Mo self-diffusion along the Σ13 (510)[001] symmetric tilt grain boundary in bcc Mo was studied in r²SCAN (remark: this method missed its lab check), where its V_Mo formation energy equals 1.25 eV and its molybdenum self-interstitial formation energy equals 1.45 eV. Within PBEsol, Mo self-diffusion along the coincidence interface of Mo(110) with Ru(0001) (heterointerface cell of 15:16 surface cells at 24.7°, Ru lattice strained to fit by 3% and 0.9%) (remark: the same calculation in r2SCAN missed its lab check; an idealized interface) is found to have a V_Mo formation energy of 1.98 eV.